formula  symmetry  case  functional  remark  lattice thermal conductivity along the a axis within a single 100 nm grain [W/m-K]  phonon thermal conductivity in the b direction inside one 100 nm grain [W/m-K]  κ_L along c in a single 100 nm grain [W/m-K]
monoclinic RhSrBaO3  C2/m  for T = 300 K  r2SCAN  metallic, and in good metals electrons carry most of the heat; the lattice part leaves out scattering by electrons, so may be too high  2.8  5.4  2.6
rhombohedral Mn2ZnMgO6  R3  for T = 300 K  r²SCAN+U  -  6.8  6.8  4.4